When a surface W atom (bonded to 10 W, and to 2 Si of the adsorbate; 0.1 Å above the adsorbate-free surface's top heavy atom) beside reacted Si2H6 (split into 2 × SiH3 (on W)) on W(110) (clean surface) (at a coverage of 0.88/nm²) is calculated with r²SCAN+rVV10 (remark: other products may be lower), the shortest bond length W-W is 2.76 Å, the longest bond length W-W is 3.19 Å and the bond length W-Si (to the adsorbate) is 2.54 Å.